Computed values

| Formula | Space group | Method | Result |
|---|---|---|---|
| lithium pentaferrite | F-43m | r2SCAN | ΔH_f -1.70 eV/atom |
| Bi2Mg2Ba | P-3m1 | HSEsol | magnetic moment per atom 0.00 μB/atom |